{"formula": "cubic GaNbO₄", "sg": "No. 216", "xc": "r2SCAN", "wavenumber of the lowest-lying optical phonon at the Brillouin zone centre (negative if imaginary) [cm⁻¹]": 12.58, "average high-frequency dielectric constant": 2.351, "directionally averaged long-wavelength refractive index": 1.533, "double refraction (ne − no)": 0.000}
{"formula": "cubic CaWF₆", "sg": "No. 225", "xc": "LDA", "wavenumber of the lowest-lying optical phonon at the Brillouin zone centre (negative if imaginary) [cm⁻¹]": -38.54}
{"formula": "stannite-type Cu₂ZnSiTe₄", "case": "[110] axis strained by +1.5%, remaining dimensions unchanged", "xc": "PBEsol", "wavenumber of the lowest-lying optical phonon at the Brillouin zone centre (negative if imaginary) [cm⁻¹]": 53.88}
{"formula": "tetragonal Nb₃Pd₂", "sg": "No. 139", "xc": "HSE06", "wavenumber of the lowest-lying optical phonon at the Brillouin zone centre (negative if imaginary) [cm⁻¹]": 83.07}
{"formula": "tetragonal Cu₂HgPbS₄", "sg": "No. 121", "xc": "PBEsol", "wavenumber of the lowest-lying optical phonon at the Brillouin zone centre (negative if imaginary) [cm⁻¹]": 47.51}
{"formula": "tetragonal ZrCu₅Sb", "sg": "No. 123", "xc": "HSE06", "wavenumber of the lowest-lying optical phonon at the Brillouin zone centre (negative if imaginary) [cm⁻¹]": 23.63}
{"formula": "hexagonal In₃As₂Sb", "sg": "No. 186", "xc": "PBEsol", "remark": "metallic, and in good metals electrons carry most of the heat; the lattice part leaves out scattering by electrons, so may be too high", "wavenumber of the lowest-lying optical phonon at the Brillouin zone centre (negative if imaginary) [cm⁻¹]": 23.11, "κl,avg (300 K) [W/m-K]": 8.686, "lattice contribution to the thermal conductivity normal to the c axis at 300 K [W/m-K]": 9.365, "c-axis phonon thermal conductivity κph at T = 300 K [W/m-K]": 7.328, "directionally averaged lattice thermal conductivity at 300 K without isotope scattering [W/m-K]": 8.707}
{"formula": "gamma′-Ni₃Al", "case": "(110) in-plane biaxial strain of +3.6%, no out-of-plane cell relaxation", "xc": "PBEsol", "wavenumber of the lowest-lying optical phonon at the Brillouin zone centre (negative if imaginary) [cm⁻¹]": 182.0}
{"formula": "tetragonal CsRbCa₂Bi₂", "sg": "No. 99", "xc": "r2SCAN", "wavenumber of the lowest-lying optical phonon at the Brillouin zone centre (negative if imaginary) [cm⁻¹]": 42.07, "average high-frequency dielectric constant": 6.115, "directionally averaged long-wavelength refractive index": 2.473}
{"formula": "orthorhombic KRbAg₂O₄", "sg": "No. 38", "case": "at 5 gigapascals", "xc": "r2SCAN", "wavenumber of the lowest-lying optical phonon at the Brillouin zone centre (negative if imaginary) [cm⁻¹]": -35.55, "average high-frequency dielectric constant": 4.477, "directionally averaged long-wavelength refractive index": 2.116}
{"formula": "anatase (TiO₂)", "case": "-0.8% [001] uniaxial strain", "xc": "Buckingham (force field)", "wavenumber of the lowest-lying optical phonon at the Brillouin zone centre (negative if imaginary) [cm⁻¹]": 227.2}
{"formula": "YSc2InN4", "sg": "I4/mmm", "xc": "PET-OMAD-S (machine-learned potential)", "wavenumber of the lowest-lying optical phonon at the Brillouin zone centre (negative if imaginary) [cm⁻¹]": 142.4, "κl,avg (300 K) [W/m-K]": 6.071, "lattice contribution to the thermal conductivity normal to the c axis at 300 K [W/m-K]": 6.390, "c-axis phonon thermal conductivity κph at T = 300 K [W/m-K]": 5.432, "directionally averaged lattice thermal conductivity at 300 K without isotope scattering [W/m-K]": 6.073}